Computed values

(10-10)-oriented dizirconium silicide surface (#189), 6.3 Å thick; HSEsol (remark: doubtful: it includes the strain energy of another functional's geometry); surface energy γ: 2.36 J/m^2
lanthanum(III) selenide (#11), neutral lanthanum self-interstitial, 30-atom host supercell, Se-rich regime; HSE (remark: doubtful: it includes the strain energy of another functional's geometry); defect formation enthalpy ΔHf: 5.06 eV
yttrium disulfide (#14); PET-MAD-S 1.6 (machine-learned potential); volume: 20.2 Å³ per atom
FeTi10Sb5 (#5), neutral titanium monovacancy (15-fold site), 32-atom host supercell; r²SCAN (remark: doubtful); DOS near EF (about ±0.4 eV): 0.889 states/eV per atom; spin polarisation in the vicinity of the Fermi level: 4.35 %; total spin magnetic moment of the cell: 1.914 μB; maximum local spin moment: 2.541 μB